Computed values

## La2Y2PtCu3 (space group Cm)
r2SCAN+SOC results
remark: doubtful: it includes the strain energy of another functional's geometry
energy relative to the Pmm2 order with 75% unlike pairs: -2.064 meV/atom